Computed values

Calculations on Ga6N5P in Cm with SevenNet-0 (machine-learned potential) yield an average volume per atom of 13.2 A^3/atom.

With HSE06@PBE, we obtain for a sheet of bismuth(III) telluride an ionization potential (IP) of 5.56 eV.

With vdW-DF-C09, we obtain for La2FeNiGa4 in Amm2 (remark: doubtful: it includes the strain energy of another functional's geometry) a formation energy per atom of -0.50 eV/atom.

Calculations on AsBInSb in Pm, #6 with r2SCAN meta-GGA yield a formation energy per atom of 0.24 eV/atom.

With r²SCAN+rVV10, we obtain for CuRh in P6₃/mmc, #194 (constrained to the CoCu lattice) an average Fermi velocity of 3.897 10⁵ m/s and a largest on-site spin moment of 0.388 μ_B.

With DFT (PBEsol), we obtain for Hf₂O₈VW in Cmmm, #65 ((100) in-plane biaxial strain of -1%) an average volume per atom of 11.5 A^3/atom.

Calculations on BiS₂Si₂V in P4mm, #99 with revTPSS (remark: doubtful: it includes the strain energy of another functional's geometry) yield a formation energy per atom of -0.19 eV/atom.

Calculations on magnesium ditelluride in P6₃/mmc, #194 with rSCAN yield a mean density of states in a window of roughly ±0.2 eV centred on EF of 0.145 states/eV per atom.

With DFT (PBE), we obtain for ordered PdGe₀.₅Si₀.₅ in Pmn2₁, #31 ((001) in-plane biaxial strain of -0.75%) a calculated band gap of 0.00 eV.

With r2SCAN meta-GGA, we obtain for Ag₃CSc in Pm3̄m, #221 an average volume per atom of 16.4 A^3/atom.

Calculations on a sheet of tin(IV) sulfide with PW91 yield an electron affinity (EA) of 5.31 eV.

With PBE+D3(BJ), we obtain for BaZrO2I2 in P4mm a calculated band gap of 1.03 eV.

Calculations on ordered In₀.₅Ga₀.₅Se in R3m, #160 (under an applied pressure of 6 GPa) with rVV10 yield a calculated Eg^dir of 0.277 eV.

With MACE-MPA-0 (machine-learned potential), we obtain for Ag₂CoSn in Pmm2, #25 a wavenumber of the lowest-lying optical phonon at the Brillouin zone centre (negative if imaginary) of 51.78 cm-1.

Calculations on BiLi₆Sb in R3̄m, #166 ((0001) in-plane biaxial strain of +0.5%) with DFT (PBEsol) (remark: without LO-TO splitting) yield a highest optical phonon frequency at Γ of 410 cm-1.

With DFT (PBEsol), we obtain for Ga₂O₆ScY in R3, #146 (constrained to the YScAl₂O₆ lattice) an electron band mass of 0.41 m_e.